DFT results

Compound, Symmetry, Theory, Result
Cu₂ScAlO₄, P3̄m1, r2SCAN meta-GGA, mean on-site interatomic force constant (IFC) for Cu 168 N/m; mean on-site interatomic force constant (IFC) for Sc 319 N/m; mean on-site interatomic force constant (IFC) for Al 230 N/m; mean on-site interatomic force constant (IFC) for O 243 N/m
Li6Gd(BO3)3, P21/c, r2SCAN meta-GGA, mean on-site interatomic force constant (IFC) for Li 73 N/m; mean on-site interatomic force constant (IFC) for Gd 245 N/m; mean on-site interatomic force constant (IFC) for B 635 N/m; mean on-site interatomic force constant (IFC) for O 314 N/m
Ag2CdSnSe2S2, C2, r²SCAN+rVV10, mean on-site interatomic force constant (IFC) for Ag 51 N/m; mean on-site interatomic force constant (IFC) for Cd 85 N/m; mean on-site interatomic force constant (IFC) for Sn 200 N/m; mean on-site interatomic force constant (IFC) for Se 116 N/m; mean on-site interatomic force constant (IFC) for S 129 N/m
Cu2HgSnTe2S2, C2, r²SCAN+rVV10, mean on-site interatomic force constant (IFC) for Cu 62 N/m; mean on-site interatomic force constant (IFC) for Hg 64 N/m; mean on-site interatomic force constant (IFC) for Sn 164 N/m; mean on-site interatomic force constant (IFC) for Te 118 N/m; mean on-site interatomic force constant (IFC) for S 127 N/m
DyCuS₂, Pnma, r2SCAN meta-GGA, mean on-site interatomic force constant (IFC) for Dy 133 N/m; mean on-site interatomic force constant (IFC) for Cu 49 N/m; mean on-site interatomic force constant (IFC) for S 124 N/m
Na₄Ga₃Ge₃O₁₂Cl, P4̄3n, r2SCAN meta-GGA, mean on-site interatomic force constant (IFC) for Na 56 N/m; mean on-site interatomic force constant (IFC) for Ga 394 N/m; mean on-site interatomic force constant (IFC) for Ge 611 N/m; mean on-site interatomic force constant (IFC) for O 279 N/m; mean on-site interatomic force constant (IFC) for Cl 42 N/m
BiFeIn₂O₆, R3, r²SCAN+U, mean on-site interatomic force constant (IFC) for Bi 194 N/m; mean on-site interatomic force constant (IFC) for Fe 200 N/m; mean on-site interatomic force constant (IFC) for In 246 N/m; mean on-site interatomic force constant (IFC) for O 155 N/m
Ca₅SnSe₆, C2/m, r²SCAN+rVV10, mean on-site interatomic force constant (IFC) for Ca 77 N/m; mean on-site interatomic force constant (IFC) for Sn 59 N/m; mean on-site interatomic force constant (IFC) for Se 79 N/m
CuPt₃O₈, R3̄m, r²SCAN+rVV10, mean on-site interatomic force constant (IFC) for Cu 226 N/m; mean on-site interatomic force constant (IFC) for Pt 702 N/m; mean on-site interatomic force constant (IFC) for O 248 N/m
MnAl₂Te₄, I4̄2m, r²SCAN+rVV10, mean on-site interatomic force constant (IFC) for Mn 93 N/m; mean on-site interatomic force constant (IFC) for Al 130 N/m; mean on-site interatomic force constant (IFC) for Te 108 N/m
BaMo₂O₄(PO₄)₂, P2₁/c, r2SCAN meta-GGA, mean on-site interatomic force constant (IFC) for Ba 76 N/m; mean on-site interatomic force constant (IFC) for Mo 778 N/m; mean on-site interatomic force constant (IFC) for P 968 N/m; mean on-site interatomic force constant (IFC) for O 326 N/m
In₃ZrF₇, P1, r²SCAN+rVV10, mean on-site interatomic force constant (IFC) for In 52 N/m; mean on-site interatomic force constant (IFC) for Zr 430 N/m; mean on-site interatomic force constant (IFC) for F 88 N/m
Ca2TiO4, Fddd, r2SCAN meta-GGA, mean on-site interatomic force constant (IFC) for Ca 128 N/m; mean on-site interatomic force constant (IFC) for Ti 598 N/m; mean on-site interatomic force constant (IFC) for O 198 N/m
Ba₅OS₄, I4, r²SCAN+rVV10, mean on-site interatomic force constant (IFC) for Ba 77 N/m; mean on-site interatomic force constant (IFC) for O 42 N/m; mean on-site interatomic force constant (IFC) for S 68 N/m
brannerite-type zinc metavanadate, -, r2SCAN meta-GGA, mean on-site interatomic force constant (IFC) for Zn 118 N/m; mean on-site interatomic force constant (IFC) for V 636 N/m; mean on-site interatomic force constant (IFC) for O 252 N/m
K₂VBr₂F₄, Fmmm, r²SCAN+U, mean on-site interatomic force constant (IFC) for K 34 N/m; mean on-site interatomic force constant (IFC) for V 436 N/m; mean on-site interatomic force constant (IFC) for Br 60 N/m; mean on-site interatomic force constant (IFC) for F 116 N/m
Al₂SnO₄, Ama2, r2SCAN meta-GGA, mean on-site interatomic force constant (IFC) for Al 444 N/m; mean on-site interatomic force constant (IFC) for Sn 161 N/m; mean on-site interatomic force constant (IFC) for O 270 N/m
C₆H₁₆Br₄Cu₂N₂, P2₁/c, r²SCAN+rVV10, mean on-site interatomic force constant (IFC) for N 903 N/m; mean on-site interatomic force constant (IFC) for H 233 N/m; mean on-site interatomic force constant (IFC) for Cu 37 N/m; mean on-site interatomic force constant (IFC) for C 830 N/m; mean on-site interatomic force constant (IFC) for Br 55 N/m
Ca6VN5, P63/mcm, r2SCAN meta-GGA, mean on-site interatomic force constant (IFC) for Ca 118 N/m; mean on-site interatomic force constant (IFC) for V 491 N/m; mean on-site interatomic force constant (IFC) for N 162 N/m
ErCu₃Fe₄O₁₂, Im3̄, r²SCAN+U, mean on-site interatomic force constant (IFC) for Er 92 N/m; mean on-site interatomic force constant (IFC) for Cu 360 N/m; mean on-site interatomic force constant (IFC) for Fe 248 N/m; mean on-site interatomic force constant (IFC) for O 207 N/m
PbBi₂CdO₆, R3, r2SCAN meta-GGA, mean on-site interatomic force constant (IFC) for Pb 314 N/m; mean on-site interatomic force constant (IFC) for Bi 172 N/m; mean on-site interatomic force constant (IFC) for Cd 135 N/m; mean on-site interatomic force constant (IFC) for O 129 N/m
AgMnO₂, C2/m, r²SCAN+U, mean on-site interatomic force constant (IFC) for Ag 136 N/m; mean on-site interatomic force constant (IFC) for Mn 307 N/m; mean on-site interatomic force constant (IFC) for O 202 N/m
SnTeSe, C2/m, r²SCAN+rVV10, mean on-site interatomic force constant (IFC) for Sn 117 N/m; mean on-site interatomic force constant (IFC) for Te 83 N/m; mean on-site interatomic force constant (IFC) for Se 88 N/m
Mg₂Ga₂Se₅, P3̄m1, r²SCAN+rVV10, mean on-site interatomic force constant (IFC) for Mg 80 N/m; mean on-site interatomic force constant (IFC) for Ga 153 N/m; mean on-site interatomic force constant (IFC) for Se 117 N/m